Simulation summary

Crystal, Symmetry, System, Method, Computed band gap [eV], measured
GeCl₃, R3̄, at 2 GPa, HSE06+D3, 4.95, -
rubidium lithium molybdate, P6₃, -, GW (G0W0@HSE06), 7.33, -
ordered HfGe₀.₅Si₀.₅O₄, P4̄m2, "+1.5% biaxial strain in the (001) plane, other dimensions held", GGA-PBEsol, 2.59, -
LiSrSeF, P4/nmm, -, GGA-PBEsol, 3.11, -
Sn₂H₂Cl₄, P2₁/c, -, HSE, 4.39, -
Ni₂Pt₃CoSi₃, Imm2, "+1.5% uniaxial strain along [001], other dimensions held", r²SCAN+SOC, 0.00, -
Ca₂BaNP, P4/mmm, at 3 GPa, HSE12s, 0.47, -
CoMo₂, I4/mcm, -1.5% uniaxial strain along [110], HSE, 0.00, -
Sn₂IrRhBa, P4/nmm, -, SCAN, 0.00, -
VS₂H, R3m, on the lattice of TaS2H, HSE12s+SOC, 1.10, -
NiCuLuGe₂, I4̄m2, -, WC, 0.00, -
C₁₀H₁₀O₂S₂, C2/c, -0.75% biaxial strain in the (010) plane, HSE06+D3, 4.70, -
Ge2S3H2, R-3, at 1.5 GPa, TASK, 3.27, -
ZnPt₅, P4/mmm, -, HSEsol, 0.00, -
ordered Ta₀.₅Nb₀.₅SiP, Pm, on the lattice of TaNbAs2P2, HSE, 0.00, -
SnZnSe2, I-42d, -, PBEsol0, 1.61, -
Ni₂Ru₃, R3̄m, -, r²SCAN, 0.00, -
GaAg₆Mg₅, Immm, -, HSE, 0.00, -
STe₂, Fmm2, -, TASK, 0.00, -
SnBa₄Br₁₀, I4/m, -, BEEF-vdW, 3.60, -
Ba₃OS₂, P3̄m1, P-3m1 order with 17% unlike pairs, LDA (VWN), 1.90, -
chalcopyrite silver indium telluride, -, +1% biaxial strain in the (100) plane, r²SCAN, 0.52, "unstrained AgInTe2 (chalcopyrite, I-42d): band gap 0.97 eV (300 K)"
tin monoxide, Pmn2₁, +4.5% shear strain between [100] and [001], r²SCAN+rVV10, 1.64, "unstrained SnO (P4/nmm): band gap 0.7 eV (indirect, approximate)"
CoNi, Pm3̄m, -, SCAN+rVV10, 0.00, -
C₅H₄Cl₂OS₂, C2/c, on the lattice of C5H4Br2OS2, r²SCAN+D3(BJ), 3.35, -
CuGaBr4, I-4, -, GGA-PBEsol, 1.66, -
Cu₂BeGeS₄, Aem2, -, r²SCAN, 0.92, -
MnAs2O6, P-31m, spins parallel, PBE0, 3.57, -
SnTi₂PbO₆, Amm2, -1.5% uniaxial strain along [100], DD-r²SCANH, 2.93, -
ordered PbS₀.₄Se₀.₂Te₀.₄, I4mm, at 2 GPa, GGA-PBEsol, 0.15, -
Co3AgCu4, Pmm2, on the lattice of Pt3AgCu4, HSE, 0.00, -
δ-dinickel silicide, -, "+2% uniaxial strain along [010], other dimensions held", GGA-PBEsol, 0.00, "unstrained Ni2Si (Pnma): band gap 0 eV (metallic, no gap)"